First-principles data

r2SCAN with HSE06 band edges gives a Pd/HfO$_2$ gate stack (remark: a learned potential made the glass; doubtful) a Schottky barrier to the valence band of 2.93 eV. r2SCAN with hybrid band edges gives amorphous Hf0.8Ti0.2O2 on GaN (remark: a learned potential made the glass) a hole barrier height of 1.18 eV. r2SCAN with HSE06 band edges predicts that a Rh$_3$Al/Al$_2$O$_3$ gate stack (remark: a learned potential made the glass; doubtful) has a Schottky barrier to the valence band of 3.83 eV. r2SCAN with hybrid band edges predicts that a Ga$_2$O$_3$ gate dielectric on GaN (remark: a learned potential made the glass) has a hole barrier height of 1.08 eV. Experimentally, the interface of GaN with Ga2O3 has a valence band offset of 1.4 eV (GaN's edge is the higher, polycrystalline Ga2O3, by oxidation, XPS Kraut method). r2SCAN with HSE06 band edges gives an Ir$_3$Al/Al$_2$O$_3$ gate stack (remark: a learned potential made the glass; doubtful) a Schottky barrier to the valence band of 3.86 eV. r2SCAN with HSE06 band edges predicts that a PtW/ZrO$_2$ gate stack (remark: a learned potential made the glass; doubtful) has a Schottky barrier to the valence band of 3.50 eV. r2SCAN with hybrid band edges gives amorphous Al0.6La0.4O0.91N0.39 on 4H-SiC (remark: a learned potential made the glass) a hole barrier height of 0.716 eV. r2SCAN with HSE06 band edges gives a BiRu/Al$_2$O$_3$ gate stack (remark: a learned potential made the glass; doubtful) a Schottky barrier to the valence band of 4.12 eV. r2SCAN with HSE06 band edges gives an AuPd/Al$_2$O$_3$ gate stack (remark: a learned potential made the glass; doubtful) a Schottky barrier to the valence band of 3.26 eV. r2SCAN with HSE06 band edges gives a PtSi/Al$_2$O$_3$ gate stack (remark: a learned potential made the glass; doubtful) a Schottky barrier to the valence band of 3.88 eV. r2SCAN with hybrid band edges predicts that an Al$_{0.8}$Si$_{0.2}$O$_{0.97}$N$_{0.42}$ gate dielectric on 4H-SiC (remark: a learned potential made the glass) has a hole barrier height of 1.52 eV. r2SCAN with hybrid band edges predicts that a Hf$_{0.8}$La$_{0.2}$O$_{1.9}$ gate dielectric on GaN (remark: a learned potential made the glass) has a hole barrier height of 1.14 eV. r2SCAN with HSE06 band edges gives a Pt$_3$Ti/ZrO$_2$ gate stack (remark: a learned potential made the glass; doubtful) a Schottky barrier to the valence band of 3.25 eV. r2SCAN with HSE06 band edges gives Ba3Co on amorphous SiO2 (remark: a learned potential made the glass; doubtful) a Schottky barrier to the valence band of 6.30 eV.